Simulation summary

tetragonal Al1 Ca2 Zn7 (space group P4̄m2, #115) | HSE | average DOS within approximately ±0.4 eV of the Fermi level: 0.414 states/eV per atom
Sc2MnGe2 (space group P4/mbm), Mo substituting for Mn, 1 in 6 | r²SCAN (remark: not the ground state) | average DOS within approximately ±0.4 eV of the Fermi level: 0.563 states/eV per atom | spin polarisation in the vicinity of the Fermi level: -2.02 % | total spin moment per cell: 17.14 μ_B | maximum spin magnetic moment on a single atom: 3.948 μ_B